[rev-vdW-DF2] CHNH2(ads) → CHNH(ads) + H(ads) on Si-terminated Mo5Si3(110): breaking N-H bond distance at the TS = 1.55 Å, absolute value of the transition-state imaginary frequency, frozen slab = 1073 cm⁻¹, net Bader charge of the adsorbate at the transition state = -0.86 e, zero-point energy correction to the forward activation energy = -0.24 eV
[rev-vdW-DF2] reaction Hf(CH3O)(MeCp)2(CH3)(NH2)* → Hf(CH3O)(MeCp)2(CH3)(NH)* + H* on Hf/N-terminated HfN(100) (remark: DFT didn't follow the whole path): breaking N-H bond distance at the TS = 1.45 Å, absolute value of the transition-state imaginary frequency, frozen slab = 1257 cm⁻¹, net Bader charge of the adsorbate at the transition state = -1.14 e, zero-point energy correction to the forward activation energy = -0.24 eV
[rev-vdW-DF2] reaction Ta(NH2)Cp(CO)2* → TaCp(NH)(CO)2* + H* on N-terminated ε-TaN(10-11): breaking N-H bond distance at the TS = 1.21 Å, absolute value of the transition-state imaginary frequency, frozen slab = 578 cm⁻¹, net Bader charge of the adsorbate at the transition state = -2.36 e, zero-point energy correction to the forward activation energy = -0.16 eV
[rev-vdW-DF2] CH3NH(ads) → CH3N(ads) + H(ads) on Al-terminated NiAl(100): breaking N-H bond distance at the TS = 1.61 Å, absolute value of the transition-state imaginary frequency, frozen slab = 1280 cm⁻¹, net Bader charge of the adsorbate at the transition state = -1.85 e, zero-point energy correction to the forward activation energy = -0.23 eV
[rev-vdW-DF2] the reaction (CH3)3CNH2* → (CH3)3CNH* + H* on Mo(110) precovered with 2.7 CH2CHCH2 per nm², 1.12 nm² cell (remark: the barrier may be too high, as the path starts above the reactants' lowest state): breaking N-H bond distance at the TS = 1.36 Å, absolute value of the transition-state imaginary frequency, frozen slab = 1293 cm⁻¹, net Bader charge of the adsorbate at the transition state = -0.39 e, zero-point energy correction to the forward activation energy = -0.20 eV